DFT results

We ran DFT-PBEsol on Fe on Ga's site in wurtzite GaN (P63mc) (charge +1, 4 unpaired electrons) (remark: its small supercell probably lowers the symmetry; from a small supercell, whose images affect the defect strongly; sensitive to a small gap between the defect's levels) and found that its stretching force constant between iron and each of its 3 nearest nitrogen atoms is 8.0 eV/Å² and its Fe–N stretching force constant for the 4th nearest N atom is 6.9 eV/Å².